At the HLE17 level, O8Sb2SnSr (space group No. 12) shows a theoretical minimum direct band gap of 2.289 eV.
According to DFT-r2SCAN, CuF6Mo (space group No. 148) has a wavenumber of the lowest-lying optical phonon at the Brillouin zone centre (negative if imaginary) of -423.1 cm-1.
According to r2SCAN+D3(BJ), In3Ga5Se5S3 (space group P3m1) (at 3 GPa) has a theoretical minimum direct band gap of 1.281 eV.
According to DFT-PBEsol, Ba8CdZn3 (space group No. 12) has a vL (polycrystal) of 2.525 km s⁻¹, a S-wave velocity of the polycrystalline material of 1.499 km s⁻¹ and a Debye temperature from elastic constants of 143.4 K.
At the DFT-r2SCAN level, Ag4ScY (space group No. 12) (+1.5% isotropic strain within the (010) plane) shows a wavenumber of the lowest-lying optical phonon at the Brillouin zone centre (negative if imaginary) of 74.37 cm-1.
According to PET-OMat-S (machine-learned potential), AlGa2PSb2 (space group No. 156) (biaxially strained by +2% in the (10-10) plane, cell otherwise fixed) has an elastic strain energy of 8.161 meV atom⁻¹ and a direction-averaged in-plane stress σip (positive for tension) of 2.329 GPa.
At the PET-MAD-S 1.6 (machine-learned potential) level, AsBe4Li4P3 (space group No. 44) (remark: without LO-TO splitting) shows a highest optical phonon frequency at Γ of 709 cm-1.
At the PET-OMAD-S (machine-learned potential) level, Mo4V (space group No. 166) shows a heat of formation of -0.09 eV atom⁻¹.
According to optB86b-vdW, V8Rh (space group I4/mmm) (+2.4% uniaxial strain along [001]) has a theoretical energy band gap of 0.00 eV.
According to DD-r2SCANH, ilmenite cadmium metastannate (uniaxial strain ε = +1.5% along [11-20]) has a theoretical energy band gap of 3.68 eV. Experiment gives unstrained CdSnO3 (ilmenite, R-3) a band gap of 3.07 eV.
At the DFT-PBEsol level, AgC2K (space group No. 123) shows a wavenumber of the lowest-lying optical phonon at the Brillouin zone centre (negative if imaginary) of 63.47 cm-1.
At the DFT-PBEsol level, C4GePb5 (space group No. 8) shows a heat of formation of 1.29 eV atom⁻¹.
At the HISS level, B2C2Mg (space group No. 58) shows a volume per atom of 9.1 Å³/atom.
According to PET-MAD-S 1.6 (machine-learned potential), Ba4BrIN2 (space group No. 166) has a heat of formation of -1.45 eV atom⁻¹.
At the DFT-r2SCAN level, AuNi2Ta (space group No. 139) shows a D(E) averaged from about 0.2 eV below to about 0.2 eV above EF of 0.940 states/eV per atom and a ⟨vF⟩ of 2.012 10⁵ m/s.
At the rSCAN level, Au2BaGa2 (space group No. 139) shows a D(E) averaged from about 0.2 eV below to about 0.2 eV above EF of 0.532 states/eV per atom.
According to r2SCANh, Sr2MnZnO2Se2 (space group Cm) (on the lattice of Sr2MnZnO2S2) has a theoretical energy band gap of 2.99 eV.
According to rVV10+SOC, Ga3InPSb3 (space group No. 156) has a wavenumber of the lowest-lying optical phonon at the Brillouin zone centre (negative if imaginary) of 26.85 cm-1.
According to DFT-HSE06, As2O2Sr2Te3 (space group No. 12) has a wavenumber of the lowest-lying optical phonon at the Brillouin zone centre (negative if imaginary) of -91.55 cm-1.
At the DFT-PBEsol level, LaO6PbSb (space group No. 149) (remark: without LO-TO splitting) shows a highest optical phonon frequency at Γ of 635 cm-1.
According to DFT-PBEsol, MgS2Zn (space group No. 122) (at p = 2 GPa) has a wavenumber of the lowest-lying optical phonon at the Brillouin zone centre (negative if imaginary) of 93.39 cm-1, an average electronic part of the relative permittivity of 5.017, a n_avg (long-wavelength limit, mean over directions) of 2.240 and an optical birefringence (extraordinary minus ordinary) of 0.017.
At the DFT-r2SCAN level, zinc blende aluminum nitride shows a κl,avg (300 K) of 308.7 W/mK and an average κL at 300 K (isotopically pure) of 309.2 W/mK. Experimentally, AlN (2H, P63mc) has a thermal conductivity of 2.85 W/(cm K).
At the DFT-HSE06 level, B19′ NiTi (uniaxial strain ε = +1% along [100]) shows a theoretical energy band gap of 0.00 eV. Experimentally, unstrained NiTi (martensite, P21/m) has a band gap of 0 eV (metallic, no gap).
At the DFT-r2SCAN level, CsF6Fe (space group No. 166) (in the CsOsF6 lattice) (remark: without LO-TO splitting) shows a highest optical phonon frequency at Γ of 677 cm-1.
At the PET-OMat-S (machine-learned potential) level, C11b PdZr2 shows a wavenumber of the lowest-lying optical phonon at the Brillouin zone centre (negative if imaginary) of 114.4 cm-1.
At the DFT-r2SCAN level, AgCuS4Sc2 (space group No. 121) shows a volume per atom of 22.3 Å³/atom.
According to DFT-r2SCAN, B6NP5 (space group No. 156) has a density of 3.005 g cm⁻³, an avg. NN distance rNN of 1.865 Å, a lattice parameter a of 3.127 Å, a unit-cell parameter c of 15.25 Å and an average first-shell bond length around the B site of 1.909 Å.
At the TM level, Mo3Nb (space group No. 123) shows a volume per atom of 16.1 Å³/atom.
According to DFT (LDA), AlAsLaP (space group No. 160) (remark: doubtful: it includes the strain energy of another functional's geometry) has a heat of formation of -0.61 eV atom⁻¹.
According to DFT (LDA), Sn3Se4Te2 (space group P3m1) (remark: doubtful: it relaxed to a cell whose proportions differ from the given one's by over 8%) has a heat of formation of -0.26 eV atom⁻¹.
According to DFT-HSE06, CdPb4S3Se2 (space group No. 107) (remark: without LO-TO splitting) has a highest optical phonon frequency at Γ of 226 cm-1.
According to AM05, A15 trichromium silicide has a D(E) averaged from about 0.2 eV below to about 0.2 eV above EF of 0.677 states/eV per atom.